DFT results

[HSE06] Ni₈MoCr (space group P4/m, #83): bulk modulus = 242 GPa
[PET-OMAD-S+D3(BJ) (machine-learned potential)] BaCdOTe (space group P63mc): bulk modulus = 48 GPa
[PBEsol] VTi₄HfN₆ (space group P4/mmm, #123): bulk modulus = 293 GPa
[PBEsol] IrRuYSi₂ (space group I4̄m2, #119): bulk modulus = 179 GPa
[PBEsol] PdNiCo₂Zr₈ (space group P422, #89): bulk modulus = 132 GPa
[PBEsol] Ga₂CuLiSe₃S (space group Cm, #8): bulk modulus = 57 GPa
[PET-OMAD-S+D3(BJ) (machine-learned potential)] ZrLi₂RbCsSe₄ (space group P2, #3): bulk modulus = 22 GPa
[PET-OMAD-S (machine-learned potential)] Al₃Pd₆NbTa₂ (space group Cmmm, #65): bulk modulus = 183 GPa
[rVV10] Zr2TiTe6 (space group P-3m1): bulk modulus = 31 GPa
[MACE-MPA-0 (machine-learned potential)] Mg₂BN₂I (space group C2/c, #15): bulk modulus = 57 GPa
[PET-MAD-S 1.6 (machine-learned potential)] In₃Cu₃Au₂AgY₃ (space group Imm2, #44): bulk modulus = 78 GPa
[PBEsol] ordered YHf₀.₇₅Zr₀.₂₅Bi (space group C2/m, #12): bulk modulus = 82 GPa
[PBEsol] La2GeCN4F2 (space group C2/m): bulk modulus = 59 GPa
[PET-OMAD-S (machine-learned potential)] Zr3PdPt2Zn3In3 (space group Imm2): bulk modulus = 128 GPa
[r2SCAN+D3(BJ)] NbIO₄F₂ (space group P1, #1): bulk modulus = 26 GPa
[MACE-MPA-0 (machine-learned potential)] Al₄W₃Nb (space group Pm, #6): bulk modulus = 183 GPa